Task: estimate the DFT-PBEsol result for CdPbSe4Sn2 (Cmme).
Answer: formation energy from the elements -0.46 eV atom⁻¹

Q: What does SevenNet-0 (machine-learned potential) give for Mn2NbTi (P4/mmm)?
A: The formation energy from the elements is -0.26 eV atom⁻¹.

Task: estimate the PET-OMat-S (machine-learned potential) result for MgZr2Pt4Zn (R-3m).
Answer: formation energy from the elements -0.91 eV atom⁻¹

Task: estimate the BEEF-vdW result for AgAu3Cr2Pd2 (Fmmm).
Answer: formation energy from the elements -0.02 eV atom⁻¹

Task: estimate the PET-MAD-S 1.6 (machine-learned potential) result for Ga3InN3Sb (P3m1).
Answer: formation energy from the elements -0.18 eV atom⁻¹

Task: estimate the r2SCAN+rVV10 result for MoNbSe2Te2 (P3m1).
Answer: formation energy from the elements -0.50 eV atom⁻¹

Task: estimate the vdW-DF2 result for Ag7Ni (Fm-3m) (remark: doubtful: it includes the strain energy of another functional's geometry).
Answer: formation energy from the elements 0.25 eV atom⁻¹

Task: estimate the DFT (r2SCAN) result for CuSi (F-43m).
Answer: formation energy from the elements 0.70 eV atom⁻¹

Task: estimate the DFT-PBEsol result for Cu6Pd2SbSn3 (Pmm2).
Answer: formation energy from the elements -0.01 eV atom⁻¹

Task: estimate the MACE-MPA-0 (machine-learned potential) result for Cd2O4SnZn (Imm2).
Answer: formation energy from the elements -1.10 eV atom⁻¹

Task: estimate the DFT-PBEsol result for trinickel boride (I-42m).
Answer: formation energy from the elements -0.26 eV atom⁻¹
In the lab, Ni3B (orthorhombic, Pnma) shows a formation enthalpy of -88.9 kJ/mol (298 K).

Task: estimate the DFT-PBEsol result for AlNbW2 (I4_1/amd).
Answer: formation energy from the elements 0.13 eV atom⁻¹

Q: What does TM give for NbPt7 (Fm-3m)?
A: The formation energy from the elements is -0.29 eV atom⁻¹.

Q: What does DFT (r2SCAN) give for AgAu2Pd2Zn2 (C2/m)?
A: The formation energy from the elements is -0.28 eV atom⁻¹.

Task: estimate the PBEsol+D3(BJ) result for C7H4F2Se (P2_1/m) (remark: doubtful: it includes the strain energy of another functional's geometry).
Answer: formation energy from the elements -0.06 eV atom⁻¹

Task: estimate the DFT (LDA) result for PdPtSi2 (P4mm).
Answer: formation energy from the elements -0.64 eV atom⁻¹